Calculations on Sr3YRhO6 (space group R-3c) with DFT-r2SCAN yield a band gap E$_{g}$ neglecting spin-orbit coupling (r2SCAN) of 2.63 eV. With r2SCAN with spin–orbit coupling, we obtain for thortveitite-type YPS a bandgap (r2SCAN, SOC included) of 5.46 eV. With r2SCAN with spin–orbit coupling, we obtain for orthorhombic Ba$_{4}$GaTaO$_{8}$ (space group Cmmm, #65) a hole-band spin splitting of 0.00 meV, a VB spin-splitting coefficient α of 0.00 eV Å, a conduction-band spin splitting of 0.00 meV and a CB spin-splitting coefficient α of 0.00 eV Å. Calculations on CsCl-type ruthenium monosilicide (space group Pm-3m, #221) with DFT-r2SCAN yield a density of states at the Fermi level of 0.12 per eV per atom. Calculations on orthorhombic MnRu$_{4}$Al$_{3}$ (space group Pmmm, #47) with DFT-r2SCAN yield a n(Mn 3d) per atom summed over filled states of 5.5, a centre of gravity of the occupied Mn 3d states with respect to the Fermi energy of -2.71 eV, a n(Ru 4d) per atom summed over filled states of 7.5, a centre of gravity of the occupied Ru 4d states with respect to the Fermi energy of -2.25 eV, a n(Al 3p) per atom summed over filled states of 2.0 and a centre of gravity of the occupied Al 3p states with respect to the Fermi energy of -3.60 eV. Calculations on monoclinic NaPuO(PO$_{4}$) (space group C2/c, #15) with r2SCAN+U yield a shortest P–O bond length of 1.54 Å, a shortest Pu–O bond length of 2.10 Å and a shortest Na–O bond length of 2.26 Å. With DFT-r2SCAN, we obtain for In2Ga3 (space group R-3m) a L* of 93, an a* (CIELAB colour) of 0.00, a CIE b* of -2 and a C*$_{ab}$ of 2. Calculations on CdIn4P4Se (space group R3m) with r2SCAN+rVV10 yield a modulus of rigidity of 29.0 GPa, an E of 76.0 GPa, a Poisson's ratio ν of 0.31, a theoretical density of 4.94 g/cc, a bulk modulus (K) of 67.0 GPa and a universal elastic anisotropy (A$_{U}$) of 0.80. With DFT-r2SCAN, we obtain for MoAlSi (space group P3212) a volume per atom of 14.2 Å³ per atom. Calculations on rhombohedral SrHfBi$_{2}$ (space group R-3m, #166) with r2SCAN+rVV10 yield a L* of 66, an a* (CIELAB colour) of 8, a CIE b* of -4 and a C*$_{ab}$ of 9. With r2SCAN+U, we obtain for orthorhombic FrNiPdF$_{5}$ (space group Imma, #74) a formation enthalpy of -2.19 eV per atom. Calculations on UCl2F2 (space group C2/m) with r2SCAN+rVV10 yield a Bader volume averaged over U sites of 18.0 Å^3, a Bader volume averaged over Cl sites of 29.6 Å^3 and a Bader volume averaged over F sites of 16.1 Å^3. Calculations on triclinic C$_{24}$H$_{38}$Cu$_{4}$I$_{6}$N$_{4}$O$_{4}$ (space group P-1, #2) with r2SCAN+rVV10 yield a Bader volume averaged over N sites of 10.9 Å^3, a Bader volume averaged over H sites of 6.0 Å^3, a Bader volume averaged over Cu sites of 15.3 Å^3, a Bader volume averaged over C sites of 9.0 Å^3, a Bader volume averaged over O sites of 14.4 Å^3 and a Bader volume averaged over I sites of 47.6 Å^3. Calculations on cubic CoAlCr$_{4}$S$_{8}$ (space group F-43m, #216) with DFT-r2SCAN yield a Bader partial charge averaged over Co sites of 0.78 e, a Bader partial charge averaged over Al sites of 2.34 e, a Bader partial charge averaged over Cr sites of 1.40 e and a Bader partial charge averaged over S sites of -1.09 e. With DFT-HSE06, we obtain for ternary skutterudite Rh2Ge3Se3 (space group R-3) a theoretical E$_{g}$ of 0.97 eV. Calculations on tetragonal La$_{6}$FeNiIn$_{2}$ (space group I4mm, #107) with DFT-r2SCAN yield a Bader partial charge averaged over La sites of 1.02 e, a Bader partial charge averaged over Fe sites of -1.15 e, a Bader partial charge averaged over Ni sites of -1.27 e and a Bader partial charge averaged over In sites of -1.84 e.